First-principles data

Q: What does DFT-HSE06 give for CoNiCu2 (P-6m2) (remark: doubtful)?
A: The volume is 11.8 Å³ per atom.

Q: What does DFT-HSE06 give for Rb2TlCl5 (I4mm)?
A: The volume is 35.7 Å³ per atom.